Calculated properties

With r2SCAN, we obtain for Al self-diffusion along the coincidence interface of Al(111) with N-terminated TiN(111) (13:12 coincidence cell, rotation angle 16.1°, TiN strained by -1.7% and -1.7%) (remark: this method missed its lab check; an idealized interface; may depend on the cell's width; the clean interface may be only metastable) a migration barrier of the Al self-interstitial (along [-101]) of 0.15 eV and a migration barrier of the Al self-interstitial (along [1-21]) of 0.15 eV.